First-principles data

We ran GGA-PBEsol on ordered ZnSe$_{0.2}$Te$_{0.8}$ (I$\bar{4}$) and found that its strong optical absorption onset E$_{onset}$ at 10 μm⁻¹ is 2.430 eV, its reflectivity R(λ = 589 nm) is 31.42 %, its real refractive index (589 nm) is 3.533, its extinction coefficient at 589 nm is 0.240, its real refractive index (193 nm) is 1.345 and its extinction coefficient at 193 nm is 2.490.
When M'-LuTaO4 (P2/c) (+1.5% biaxial strain in the (010) plane) is calculated with GGA-PBEsol, the strong optical absorption onset E$_{onset}$ at 10 μm⁻¹ is 4.483 eV, the reflectivity R(λ = 589 nm) is 16.38 %, the real refractive index (589 nm) is 2.360, the extinction coefficient at 589 nm is 0.000, the real refractive index (193 nm) is 2.453 and the extinction coefficient at 193 nm is 0.999.
When cubic antiperovskite Ca$_3$GeO is calculated with mTASK, the strong optical absorption onset E$_{onset}$ at 10 μm⁻¹ is 1.661 eV, the reflectivity R(λ = 589 nm) is 28.79 %, the real refractive index (589 nm) is 3.081, the extinction coefficient at 589 nm is 0.807, the real refractive index (193 nm) is 0.980 and the extinction coefficient at 193 nm is 1.820.
When Na$_3$Ag$_3$Sb$_2$ (R$\bar{3}$m) is calculated with evGW@r2SCAN, the strong optical absorption onset E$_{onset}$ at 10 μm⁻¹ is 1.268 eV, the reflectivity R(λ = 589 nm) is 49.79 %, the real refractive index (589 nm) is 4.378, the extinction coefficient at 589 nm is 2.439, the real refractive index (193 nm) is 0.910 and the extinction coefficient at 193 nm is 1.612.